Simulation summary

CuTi2B2 (No. 65) by r2SCAN meta-GGA => field gradient Vzz (Ti) -1.02 ×10²¹ V/m², field gradient's asymmetry (Ti) 0.77, quadrupole coupling size (Ti) 6.12 MHz, highest NQR line (Ti) 1.23 MHz, field gradient Vzz (Cu) 3.13 ×10²¹ V/m², field gradient's asymmetry (Cu) 0.73
Ba6RhCuAu2 (R3) by r2SCAN meta-GGA => mean Bader basin volume (Ba) 38.8 Å³, mean Bader basin volume (Rh) 44.1 Å³, mean Bader basin volume (Cu) 44.1 Å³, mean Bader basin volume (Au) 48.0 Å³
IrYO4 (No. 14) by HSE06 hybrid DFT => sizes of the largest moments within atomic spheres (Ir) 0.83 μB, sizes of the largest moments within atomic spheres (O) 0.31 μB
Cu2GeTe3 (No. 44) by r2SCAN+rVV10 => band centre from the Fermi level (filled shells, Te 5s) -11.95 eV, electrons per atom (filled shells, Te 5p) 4.4, band centre from the Fermi level (filled shells, Te 5p) -3.56 eV
Sc6AsSe5 (No. 12) by r2SCAN meta-GGA => permittivity at 633 nm (ε1) -1.5, permittivity at 633 nm (ε2) 2.7
ScMg4In5 (P4/mmm) by r2SCAN meta-GGA => electrons per atom (filled shells, Sc 3d) 1.9, band centre from the Fermi level (filled shells, Sc 3d) -1.61 eV, electrons per atom (filled shells, In 5s) 1.4, band centre from the Fermi level (filled shells, In 5s) -5.59 eV, electrons per atom (filled shells, In 5p) 2.7, band centre from the Fermi level (filled shells, In 5p) -2.97 eV
CuSr2Li7N4 (No. 44) by r2SCAN meta-GGA => mean Bader charge (Li) 0.85 e, mean Bader charge (Sr) 1.37 e, mean Bader charge (Cu) 0.13 e, mean Bader charge (N) -2.20 e
In2Zn3O6 (No. 1) by r2SCAN shifted to the HSE06 gap => refractive index at long wavelengths 1.97, electronic permittivity 3.88, refractive index at 589 nm 2.07, birefringence at long wavelengths 0.029, birefringence at 589 nm 0.038, onset of direct absorption at 1 per μm 2.47 eV
AlPt2Sr (No. 62) by r2SCAN meta-GGA => field gradient Vzz (Sr) -1.88 ×10²¹ V/m², field gradient's asymmetry (Sr) 0.71, quadrupole coupling size (Sr) 13.9 MHz, highest NQR line (Sr) 2.22 MHz, field gradient Vzz (Al) 1.41 ×10²¹ V/m², field gradient's asymmetry (Al) 0.40
Pd4ScLa2Sb3 (No. 115) by r2SCAN meta-GGA => states at the Fermi level 0.45 per eV per atom
Gd2SiO4(CO3) (P-1) by r2SCAN meta-GGA => volume 11.8 Å³ per atom
Al3ZnPt2 (No. 26) by r2SCAN meta-GGA (remark: metallic, and in good metals electrons carry most of the heat) => bulk over shear modulus 2.31, longitudinal sound speed 4.74 km/s, transverse sound speed 2.48 km/s, mean sound speed 2.78 km/s, Debye temperature 336 K, minimum lattice thermal conductivity 0.89 W/(m K)
WCs3F7 (No. 127) by HSE06 hybrid DFT => calculated least direct gap 2.14 eV
GaNi6Cr (No. 123) by r2SCAN meta-GGA => electrons per atom (filled shells, Cr 3d) 5.1, band centre from the Fermi level (filled shells, Cr 3d) -2.58 eV, electrons per atom (filled shells, Ni 3d) 8.8, band centre from the Fermi level (filled shells, Ni 3d) -2.08 eV, electrons per atom (filled shells, Ga 4s) 1.3, band centre from the Fermi level (filled shells, Ga 4s) -7.63 eV
Rh2KAs2 (No. 139) by r2SCAN meta-GGA => unscreened plasma energy of free electrons 3.39 eV, least unscreened plasma energy over polarisations 1.46 eV, lowest plasmon 11.67 eV, sunlight absorbed by an opaque piece 60 %, daylight through a 10 nm film 32 %, width of hyperbolic range 0.05 eV
MnCrAs2 (No. 164) by r2SCAN meta-GGA => colour CIELAB (L*) 73, colour CIELAB (a*) 1, colour CIELAB (b*) 3, colour CIELAB (C*) 3
NiPdCuSn (I-4m2) by r2SCAN meta-GGA => electrons per atom (filled shells, Sn 5s) 1.4, band centre from the Fermi level (filled shells, Sn 5s) -8.57 eV, electrons per atom (filled shells, Sn 5p) 3.0, band centre from the Fermi level (filled shells, Sn 5p) -4.35 eV
MgCu4Zn8 (I4/m) by r2SCAN meta-GGA => states at the Fermi level per eV per atom of its element (Cu 3d) 0.047, states at the Fermi level per eV per atom of its element (Zn 3d) 0.006
Bi2Ti4Hf3 (No. 12) by r2SCAN meta-GGA => volume 20.6 Å³ per atom
BaBe2VF8 (R-3) by r2SCAN+U shifted to the HSE06 gap => onset of direct absorption at 1 per μm 8.60 eV, calculated onset above band gap 3.89 eV, onset of direct absorption at 10 per μm 10.25 eV, direct absorption at 589 nm 0.00 per μm, efficiency of an ideal solar cell 0.5 μm thick by direct absorption 0.0 %
Fe4Y3Si4 (No. 217) by r2SCAN meta-GGA => Neel temperature 671 K, mean field temperature 828 K, Curie Weiss temperature -262 K, magnon bandwidth 291 meV, fastest magnon speed 81 km/s
NbTi2Ge (No. 123) by r2SCAN meta-GGA => electrons per atom (filled shells, Ti 3d) 2.9, band centre from the Fermi level (filled shells, Ti 3d) -1.37 eV, electrons per atom (filled shells, Nb 4d) 4.4, band centre from the Fermi level (filled shells, Nb 4d) -1.47 eV, electrons per atom (filled shells, Ge 4s) 1.4, band centre from the Fermi level (filled shells, Ge 4s) -9.03 eV
TaKF6 (No. 225) by r2SCAN meta-GGA => energy of formation -3.50 eV per atom
FeRhTeO6 (P42nm) by r2SCAN+U => mean Bader basin volume (Fe) 7.5 Å³, mean Bader basin volume (Rh) 11.7 Å³, mean Bader basin volume (Te) 8.8 Å³, mean Bader basin volume (O) 11.6 Å³
WKCl6 (No. 15) by r2SCAN+U+rVV10 shifted to the HSE06 gap => refractive index at long wavelengths 2.05, electronic permittivity 4.21, refractive index at 589 nm 2.32, birefringence at long wavelengths 0.134, birefringence at 589 nm 0.262, onset of direct absorption at 1 per μm 2.22 eV
Pb4NaCs3 (No. 63) by r2SCAN shifted to the HSE06 gap => calculated onset above band gap 0.22 eV, onset of direct absorption at 10 per μm 1.24 eV, direct absorption at 589 nm 38 per μm, efficiency of an ideal solar cell 0.5 μm thick by direct absorption 24.3 %
W2Ta (No. 164) by r2SCAN meta-GGA => plasma frequency 7.01 eV, rms Fermi velocity 8.94 ×10⁵ m/s, resistivity times mean free path 9.39 ×10⁻¹⁶ Ω m², lowest plasma frequency 6.90 eV, highest plasma frequency 7.23 eV, resistivity times mean free path along best axis 8.96 ×10⁻¹⁶ Ω m²
C13H9N3O2 (No. 4) by r2SCAN+rVV10 => bulk over shear modulus 1.89, longitudinal sound speed 3.72 km/s, transverse sound speed 2.08 km/s, mean sound speed 2.31 km/s, Debye temperature 326 K, minimum lattice thermal conductivity 0.98 W/(m K)
Sn3Ag4Ba2Sb (No. 115) by r2SCAN meta-GGA => electrons per atom (filled shells, Sn 5p) 3.3, band centre from the Fermi level (filled shells, Sn 5p) -2.17 eV, electrons per atom (filled shells, Sb 5s) 1.8, band centre from the Fermi level (filled shells, Sb 5s) -9.30 eV, electrons per atom (filled shells, Sb 5p) 3.9, band centre from the Fermi level (filled shells, Sb 5p) -2.83 eV
SnAgCa2 (No. 225) by r2SCAN meta-GGA => permittivity at 633 nm (ε1) -0.72, permittivity at 633 nm (ε2) 15
FeMnV2 (No. 123) by r2SCAN meta-GGA => mean Bader charge (V) 0.68 e, mean Bader charge (Mn) -0.55 e, mean Bader charge (Fe) -0.81 e
AlIn2FeO6 (No. 146) by r2SCAN+U => largest spin moment within a sphere 3.98 μB